DFT results

At the DFT-r2SCAN level, LaNiCuSi2 [P4/nmm] shows a calculated band gap of 0.0 eV. At the DFT-HSE06 level, CrVN [P-31m] ((2+2) SL) shows a calculated band gap of 0.0 eV. According to DFT (LDA), a 2D slab of SnMgSi2O6 (bilayer, parallel stacking, Sn over Mg) has a calculated band gap of 1.9 eV. At the rev-vdW-DF2 level, Sn2Hf2S7Te [Cm] shows a calculated band gap of 0.0 eV. At the M05 level, Au2Li2SeS [C2/m] ((2+2) SL) shows a calculated band gap of 2.9 eV. At the DFT-PBEsol level, TiZrK2O6 [P2/m] ((2+2) SL) shows a calculated band gap of 1.7 eV. According to evGW0@r2SCAN, indium(I) chloride (InCl) [Fm-3m] has a calculated band gap of 2.2 eV. According to DFT (LDA), Ru3P2 [P-3m1] has a calculated band gap of 0.0 eV. At the LAK level, Cs2Pb2AsP [R3m] (2 + 2 superlattice) shows a calculated band gap of 0.7 eV. At the DFT-PBEsol level, Ga4N2PAs [Amm2] shows a calculated band gap of 0.0 eV. At the MN12-SX level, PdHf [P4/nmm] shows a calculated band gap of 0.0 eV. At the DFT-PBEsol level, IrFeTi2 [Fm-3m] shows a calculated band gap of 0.0 eV.